Calculated properties

Formula	Space group	Case	Theory	Remark	Result
kesterite-type Cu2ZnGeSe4	-	(110) surface plane, CuZnSe2 termination above CuGeSe2	r²SCAN	-	work function Φ 5.56 eV
Li8PbO6 (lithium lead oxide)	R-3	V(O)	r2SCAN with HSE06 band edges	further charges may be stable	E_ZPL (electron capture, initial charge +2) 2.07 eV; relaxation energy for electron capture in charge state +2 1.29 eV; average vibrational quantum for electron capture by a centre of charge +2 52 meV; lower-bound Huang-Rhys factor for capture of an electron by the defect with charge +2 24.8; classical energy barrier to non-radiative electron capture by the defect in charge state +2 0.12 eV; vertical emission energy for radiative electron capture by the +2 state 0.79 eV
CaAl2SiO6	Cc	Si vacancy	r2SCAN with HSE06 band edges	further charges may be stable	FWHM at room temperature of the luminescence from electron capture by a centre of charge -2 0.71 eV
Sr3Ir4Sn4 intermetallic	I-43m	(211) surface plane, Sr (out of SrIrSn) termination above Sn	r²SCAN	-	work function Φ 2.78 eV
AlF3	P4/mbm	(110) surface, ending in 2 F (out of 3 F) over F (out of 3 F) and Al2F2, from the bulk band edges	r²SCAN	-	IP 13.21 eV
2H-MoS2	-	V(S)–Re(Mo) center	HSE06	-	donor level (+/0) above Ev 0.12 eV; donor level (+/0) below Ec 1.31 eV; acceptor level (0/-) above Ev 0.79 eV; acceptor level (0/-) below Ec 0.65 eV
Hf2Ru3Sb2 (hafnium ruthenium antimonide)	R3m	(01-12) surface plane, 2 Sb termination above 2 Ru, from the bulk band edges	HSE06	-	IP 4.61 eV
hexagonal SrAl2O4	P63	Pm(Sr), Wyckoff site 2b, x = 1/3, y = 2/3, z = 0.48	r2SCAN with HSE06 band edges	further charges may be stable	emission linewidth at room temperature for hole capture by the 0 charge state 0.69 eV
LuMoO4 (lutetium molybdenum oxide)	C2/c	-	r2SCAN+U	-	net magnetic moment μ 0.00 μB/atom
CaHfS3	Pnma	(010) surface, ending in CaS over S, from the bulk band edges	r²SCAN	-	IP 4.91 eV
CdC12N2H10Br2	P-1	-	r2SCAN+rVV10	-	overall nucleus-to-nucleus thickness of the 2D sheet 4.60 Å; interlayer spacing in the crystal 5.65 Å; minimum interatomic separation between neighbouring layers 2.48 Å
BaPdSi2 (barium palladium silicide)	Pmmn	(011) surface plane, Ba termination above Si	r²SCAN	-	work function Φ 2.78 eV
Ti2Rh2SbAs	Pm	Ti vacancy, site 1b at 0.63 0.5 0.88	r2SCAN with HSE06 band edges	further charges may be stable	double donor level (2+/+) above Ev 0.31 eV; double donor level (2+/+) below Ec 1.19 eV; donor level (+/0) above Ev 0.39 eV; donor level (+/0) below Ec 1.11 eV; acceptor level (0/-) above Ev 0.45 eV; acceptor level (0/-) below Ec 1.05 eV
bixbyite In2O3	Ia-3	Mo(In)–C(O) center	HSE06	a level of C_O–Mo_In may be missing	transition level (3+/+) above Ev 1.91 eV; transition level (3+/+) below Ec 0.70 eV
ZrO2	Pca21	Ga on Zr's site	HSE06	further charges may be stable	transition level (+/-) above Ev 1.24 eV; transition level (+/-) below Ec 4.26 eV
wurtzite AlN	-	Mg(Al)	HSE06	further charges may be stable	FWHM at room temperature of the luminescence from electron capture by a centre of charge 0 0.58 eV
C8H6Cl2O4	Pnma	N(O), Wyckoff position 8d at (0.1, 0.1, 0.12), chemical potentials set by the host's decomposition phases	r2SCAN+rVV10 with HSE06 band edges	-	formation energy in the +1 charge state with the Fermi level at the valence band maximum 1.44 eV; formation energy in the 0 charge state with the Fermi level at the valence band maximum 1.41 eV; formation energy in the -1 charge state with the Fermi level at the valence band maximum 3.24 eV
InS (indium sulfide)	R3m	Cl(S), 3a site, fractional coordinates 0, 0, 0.29, growth limit where the defect forms most readily	r2SCAN+rVV10 with HSE06 band edges	further charges may be stable	formation energy in the +1 charge state with the Fermi level at the valence band maximum -0.27 eV; formation energy in the -1 charge state with the Fermi level at the valence band maximum 2.78 eV
high-temperature BaGeO3	-	Ge(i), in the growth regime where the defect forms most readily	r2SCAN with HSE06 band edges	-	formation energy in the -2 charge state with the Fermi level at the valence band maximum 12.39 eV
low-temperature Ni3Sn2	-	(101) surface plane, Sn termination above 2 Ni	r²SCAN	-	specific surface energy 1.42 J/m²
Ag3NbS4 (silver niobium sulfide)	P-43m	W(Nb), in the growth regime where the defect forms most readily	r2SCAN+rVV10 with HSE06 band edges	-	formation energy in the +1 charge state with the Fermi level at the valence band maximum 0.38 eV; formation energy in the 0 charge state with the Fermi level at the valence band maximum 1.66 eV; formation energy in the -1 charge state with the Fermi level at the valence band maximum 3.95 eV
wurtzite GaN	P63mc	Mg on Ga's site next to P on N's site	HSE06	Mg_Ga–P_N(+5) may not be converged; Mg_Ga–P_N can rearrange into a lower defect; shallow levels aren't counted	highest thermodynamically stable charge state 5 e
TlPbI3 (thallium lead iodide)	Cmcm	(011) surface plane, I termination above I and I, from the bulk band edges	r2SCAN+rVV10	-	IP 6.38 eV
MgGa2Se4 (magnesium gallium selenide)	R-3m	-	r2SCAN+rVV10	-	single-layer strain on separation from the parent crystal 0.0 %; interlayer spacing in the crystal 12.86 Å; minimum interatomic separation between neighbouring layers 3.96 Å
CaGe2O5	P-1	-	r2SCAN with HSE06 band edges	-	p-type limit of EF − EV 1.14 eV; n-type doping limit below the CBM 0.19 eV
Ca2GaNbO6 (calcium gallium niobium oxide)	C2/m	(111) surface plane, 2 O termination above O	r²SCAN	-	surface relaxation Δz of the outer O atoms (relative to the slab center, outward positive) -0.15 Å
monoclinic HfO2	-	Sn(Hf)–In(Hf) center	HSE06	-	acceptor level (0/-) above Ev 0.56 eV; acceptor level (0/-) below Ec 5.13 eV; transition level (-/3-) above Ev 4.68 eV; transition level (-/3-) below Ec 1.01 eV
InBr3 (indium bromide)	R-3	Zr(In), in the growth regime where the defect forms most readily	r2SCAN+rVV10 with HSE06 band edges	-	defect formation enthalpy with the Fermi energy at midgap -0.39 eV
Ba8Al10O5(BO3)12	P-1	(001) surface plane, 2 Ba termination above O6B, from the bulk band edges	HSE06	-	conduction band minimum below the vacuum level -0.70 eV
CdIn4P4S	R3m	(01-120) surface plane, CdIn4P4S termination above CdIn4P4S, from the bulk band edges	r2SCAN+rVV10	-	conduction band minimum below the vacuum level 4.40 eV
Sc(IO3)3	R-3	-	r2SCAN+rVV10	-	first-neighbor distance r(I–O) 1.81 Å; first-neighbor distance r(Sc–O) 2.09 Å
YMgAg intermetallic	P-62m	(10-10) surface plane, Y termination above Ag	r²SCAN	-	work function Φ 3.22 eV